Relaxed structures from a DFT study of the etch step *Hf + *OH + HBr(g) → *Hf-Br + H2O(g) (HBr turning OH into H2O; once the site has reacted with 1 HBr) on bare amorphous HfO2

They can include metastable forms and reference structures, such as a clean host or a free molecule. Learned potentials proposed many of the starting structures, and made any amorphous part.

A slab (Br2H6Hf28O58), relaxed in r2SCAN+rVV10 with the first 49 atoms held:
94
Lattice="11.0452 0 0 -0.3012 10.8186 0 0 0 27.5" pbc="T T F"
H 3.936 6.808 6
O 4.147 7.473 6.655
H 0.503 1.544 7.021
H 2.618 3.776 7.005
O 1.034 0.885 7.479
O 1.971 3.436 7.627
H 6.892 8.544 7.691
O 1.544 9.102 7.869
O 9.528 8.735 8.066
Hf 3.057 7.979 8.209
H 4.377 10.627 8.22
O 2.018 6.307 8.3
O 4.565 9.685 8.312
O 6.901 8.257 8.61
Hf -0.088 9.996 8.559
O 10.165 4.413 8.75
Hf 2.333 1.742 8.914
O 4.261 1.958 8.916
Hf 1.026 4.792 8.981
H 6.879 6.044 8.958
O 9.872 0.572 9.287
O 6.962 5.309 9.578
O 7.571 2.533 9.751
Hf 8.725 8.243 9.782
O 1.72 0.124 9.932
Hf 5.617 9.168 10.042
O 1.548 3.061 10.13
Hf 8.717 4.309 10.109
O 3.958 7.954 10.117
Hf 5.618 2.347 10.356
O 9.403 6.454 10.389
O 10.53 9.066 10.431
O 5.564 0.263 10.567
Hf 8.797 1.012 10.78
O 7.66 9.826 10.836
O 0.983 5.385 10.872
O 5.046 4.194 10.951
O 6.887 7.56 10.973
O 9.74 2.813 11.215
Hf 6.206 5.764 11.69
O 1.466 8.172 11.661
Hf 0.733 10.249 11.7
Hf -0.152 6.857 11.828
Hf 0.517 3.438 11.92
O 7.726 4.499 11.956
O 4.279 2.079 12.061
O 6.846 1.814 12.203
Hf 3.387 7.977 12.179
O 5.192 9.052 12.168
O 9.952 0.155 12.283
O 4.157 6.147 12.304
O 0.984 1.473 12.373
O 2.835 10.208 12.522
Hf 5.147 0.309 12.612
O 10.352 5.076 12.647
Hf 7.338 8.718 12.737
Hf 4.015 3.977 12.781
O 9.383 8.058 12.793
O 2.029 4.048 13.128
O 6.718 6.896 13.408
Hf 7.455 3.115 13.639
O 5.792 4.426 13.624
O 6.68 10.45 13.555
O 0.484 9.851 13.796
Hf 10.727 1.014 14.017
O 0.491 6.891 14.037
O -0.074 3.109 14.179
O 2.978 8.172 14.316
O 8.742 1.651 14.397
O 4.547 0.288 14.496
O 3.814 2.815 14.576
Hf 10.425 5.157 14.633
O 8.435 4.684 14.661
Hf 10.102 8.542 14.705
Hf 2.419 10.244 14.812
O 3.528 5.238 14.9
O 7.92 8.649 14.891
Hf 1.926 3.203 14.986
O 1.518 1.219 15.084
O 6.33 2.562 15.245
Hf 7.553 6.46 15.167
Hf 7.624 10.784 15.263
Hf 2.268 6.624 15.42
O 9.637 10.434 15.401
O 9.523 6.762 15.632
Hf 5.091 4.174 15.785
O 1.033 4.894 15.807
Hf 4.927 1.132 16.317
O 6.32 5.649 16.359
O 3.115 10.721 16.609
O 6.636 0.178 16.685
Br 0.822 8.643 16.761
O 4.441 2.911 17.129
Br 3.443 6.596 17.691

A slab (Br2H6Hf28O58), relaxed in r2SCAN+rVV10 with the first 49 atoms held:
94
Lattice="11.0452 0 0 -0.3012 10.8186 0 0 0 27.5" pbc="T T F"
H 3.936 6.808 6
O 4.147 7.473 6.655
H 0.503 1.544 7.021
H 2.618 3.776 7.005
O 1.034 0.885 7.479
O 1.971 3.436 7.627
H 6.892 8.544 7.691
O 1.544 9.102 7.869
O 9.528 8.735 8.066
Hf 3.057 7.979 8.209
H 4.377 10.627 8.22
O 2.018 6.307 8.3
O 4.565 9.685 8.312
O 6.901 8.257 8.61
Hf -0.088 9.996 8.559
O 10.165 4.413 8.75
Hf 2.333 1.742 8.914
O 4.261 1.958 8.916
Hf 1.026 4.792 8.981
H 6.879 6.044 8.958
O 9.872 0.572 9.287
O 6.962 5.309 9.578
O 7.571 2.533 9.751
Hf 8.725 8.243 9.782
O 1.72 0.124 9.932
Hf 5.617 9.168 10.042
O 1.548 3.061 10.13
Hf 8.717 4.309 10.109
O 3.958 7.954 10.117
Hf 5.618 2.347 10.356
O 9.403 6.454 10.389
O 10.53 9.066 10.431
O 5.564 0.263 10.567
Hf 8.797 1.012 10.78
O 7.66 9.826 10.836
O 0.983 5.385 10.872
O 5.046 4.194 10.951
O 6.887 7.56 10.973
O 9.74 2.813 11.215
Hf 6.206 5.764 11.69
O 1.466 8.172 11.661
Hf 0.733 10.249 11.7
Hf -0.152 6.857 11.828
Hf 0.517 3.438 11.92
O 7.726 4.499 11.956
O 4.279 2.079 12.061
O 6.846 1.814 12.203
Hf 3.387 7.977 12.179
O 5.192 9.052 12.168
O 9.947 0.139 12.284
O 0.964 1.474 12.343
O 4.119 6.129 12.371
O 2.853 10.22 12.507
Hf 5.162 0.307 12.615
O 10.31 5.056 12.605
Hf 7.323 8.718 12.74
Hf 3.966 3.939 12.787
O 9.363 8.067 12.783
O 2.007 4.145 13.187
O 6.705 6.895 13.414
Hf 7.427 3.1 13.645
O 6.657 10.443 13.578
O 5.741 4.423 13.663
O 0.487 9.809 13.785
O 0.453 6.906 13.932
Hf 10.731 1.001 14
O 10.955 3.092 14.218
O 2.978 8.202 14.258
O 8.753 1.645 14.374
O 4.502 0.477 14.47
Hf 10.368 5.125 14.577
O 3.726 3.059 14.725
O 8.384 4.675 14.678
Hf 10.089 8.534 14.665
Hf 2.459 10.288 14.766
O 7.923 8.657 14.88
O 1.555 1.151 14.955
O 6.316 2.448 15.182
Hf 1.815 3.144 15.229
Hf 7.541 6.47 15.184
Hf 2.144 6.662 15.269
Hf 7.647 10.794 15.262
O 9.663 10.414 15.408
O 3.633 5.544 15.637
O 9.524 6.764 15.589
O 0.974 5.03 15.699
Hf 5.151 4.158 15.877
Hf 5.002 1.091 16.376
O 6.366 5.672 16.434
O 3.189 10.624 16.57
O 6.676 0.092 16.704
Br 0.981 8.413 16.838
O 4.802 2.854 17.27
Br 1.487 2.727 17.719
